Calculated properties

compound & symmetry & case & functional & remark & result \\
\hline
Pb$_{2}$Cd$_{2}$S$_{3}$Te & #8 & (010) slab, film 4.1 angstroms in thickness & GAM & - & ionization potential 5.18 eV \\
Ba$_{3}$ScIr$_{2}$O$_{9}$ & #164 & Y-on-Ba substitution (YBa) (site 1 of 2), 1 of 6 replaced & r2SCAN meta-GGA & - & lattice constant a 5.734 Å; lattice constant c 6.976 Å; change in volume per atom -1.539 % \\
PtPd$_{2}$Al & #140 & (101) slab, film 8.9 angstroms in thickness & mBEEF & - & density of states within about 0.2 eV of the Fermi level 0.580 states/eV per atom \\
Y$_{3}$PdZn$_{3}$Ge$_{2}$ & #189 & (10$\bar{1}$0) slab, film 17.8 angstroms in thickness & PET-OMat-S (machine-learned potential) & - & surface energy 1.17 J/m2 \\
SrAgCu & #187 & - & TM & - & theoretical band gap 0.00 eV \\
A15 niobium-tin & #223 & - & DFT-LDA & - & density of states within about 0.4 eV of the Fermi level 1.161 states/eV per atom \\
Ag$_{9}$Ga$_{2}$Sn$_{16}$ & #107 & intermediate pair & optPBE-vdW & doubtful: it includes the strain energy of another functional's geometry & interaction energy of the pair (negative for attraction) -0.130 eV \\
NbW$_{2}$MoS$_{8}$ & #44 & Ga-on-W substitution (GaW), 1 of 4 replaced & r2SCAN+SOC & doubtful: it includes the strain energy of another functional's geometry & substitution energy 4.27 eV \\
TiMoMn$_{4}$ & #216 & - & rSCAN & - & density of states within about 0.4 eV of the Fermi level 1.365 states/eV per atom \\
CaMnF6 & R-3 & - & vdW-DF-cx & - & largest spin moment on one atom 2.598 μB \\
Cd2Zn6SeS5Te2 & Cm & - & HSE06 hybrid DFT & - & energy of mixing from CdZn3Se3Te and CdZn3S3Te in the Imm2 structure 0.924 meV/atom \\
WMn$_{2}$Si & #123 & neutral W-site vacancy (VW), relative to the pure elements, supercell of 32 atoms & vdW-DF2 & doubtful: it includes the strain energy of another functional's geometry & formation energy 0.96 eV \\
Sr4Bi2Sb & I-42d & Ga substituting for Sb, 1 in 4 & r2SCAN meta-GGA & - & lattice constant a 10.15 Å; lattice constant c 10.18 Å; change in volume per atom 1.461 % \\
ZrNi2Cu & I4/mmm & (100) surface, 7.6 Å film & r2SCAN meta-GGA & - & mean distance to the nearest neighbour 2.534 Å; distance between the film's outermost nuclei 5.933 Å; shortest distance between two atoms 2.450 Å \\
CaMg$_{5}$Sn$_{6}$ & #12 & (010) slab, film 21.5 angstroms in thickness & HSE06 hybrid DFT & - & theoretical band gap 0.00 eV \\
RbSe & #157 & Bi-on-Se substitution (BiSe) (site 2 of 2), 1 of 18 replaced & DFT-LDA & - & net spin moment of the cell 1 μB; largest spin moment on one atom 0.216 μB \\